{"compound": "Sc3Ir4Zn", "space_group": "#123", "system": "(104)-oriented surface", "method": "r2SCAN", "surface energy [J/m²]": 2.13}
{"compound": "CoRu3In", "space_group": "#8", "method": "r2SCAN", "bulk modulus [GPa]": 185}
{"compound": "rhombohedral Sb", "method": "r2SCAN+rVV10", "formation energy [eV per atom]": 0.00, "measured": "Sb (amorphous, IV explosive): formation enthalpy 2.54 kcal/mol, or 0.11 eV/atom (298 K)"}
{"compound": "BiSbTe3", "space_group": "#160", "system": "scheme: MBD-FI, parts: layers", "method": "HSE06+TS (on r2SCAN+rVV10's structures)", "exfoliation energy in HSE06+TS [meV/Å²]": 16.9}
{"compound": "Co3Ru4", "space_group": "R-3m", "system": "(10-17) surface", "method": "r2SCAN", "remark": "perhaps lowered by a distortion", "surface energy [J/m²]": 2.38}
{"compound": "Mg2NCl", "space_group": "#166", "method": "RPA on RPBE's orbitals, for r2SCAN+rVV10's lowest face", "surface energy by the RPA [J/m²]": 0.50}
{"compound": "PrCo2Ge2", "space_group": "I4/mmm", "system": "(116) surface", "method": "r2SCAN", "surface energy [J/m²]": 1.35}
{"compound": "Dy5SnSe4", "space_group": "I4/m", "method": "r2SCAN+rVV10", "volume [Å³ per atom]": 24.6}
{"compound": "Nb4Ga2C", "space_group": "#216", "method": "r2SCAN", "net magnetic moment [μB per atom]": 0.00}
{"compound": "Tb2RhAl4Si2", "space_group": "#139", "method": "r2SCAN", "shear modulus [GPa]": 68, "Young's modulus [GPa]": 166}
{"compound": "Th(NO3)2(OH)2·2H2O", "space_group": "C2/c", "method": "HSE06", "least vertical distance from the electrons' band to the next, near its edge, in HSE06, up to 5 eV [eV]": 0.17}
{"compound": "CsGaS2-mC16", "space_group": "#15", "method": "r2SCAN", "density [g/cm³]": 3.50, "energy above competing phases [meV/atom]": 13, "cohesive energy [eV/atom]": 3.59}
{"compound": "Cr3Si-type Nb3Sb", "method": "r2SCAN", "bulk modulus [GPa]": 181}
{"compound": "NaSr2Ge3O8(OH)", "space_group": "#2", "method": "r2SCAN", "net magnetic moment [μB per atom]": 0.00}
{"compound": "Sr2CaZr3O9", "space_group": "#123", "system": "(110)-oriented surface, atoms: as cut, against: GaAs", "method": "r2SCAN+rVV10", "semilocal ionisation energy [eV]": 8.53, "semilocal electron affinity [eV]": 4.63}
{"compound": "Ca3InSn3", "space_group": "#44", "method": "r2SCAN+rVV10", "formation energy [eV per atom]": -0.61}